[HSE06 ΔSCF on r2SCAN geometries] a-InGaZnO (In:Ga:Zn = 1:3:2), metal atom (of those within 4 Å) whose 1s level changes most at interstitial H (charge +1) (remark: not checked against measurements; a learned potential made the glass; without the cell's charged background, about 0.2 eV higher per unit of positive charge; some sites include a lasting rearrangement of the glass): core-level Zn 2p binding-energy shift (relative to its element's mean in the defect-free film, mean over 15 sites where that is Zn) = 0.38 eV, core-level Zn 2p binding-energy shift (relative to its element's mean in the defect-free film, lowest of 15 sites where that is Zn) = -0.04 eV, core-level Zn 2p binding-energy shift (relative to its element's mean in the defect-free film, highest of 15 sites where that is Zn) = 0.93 eV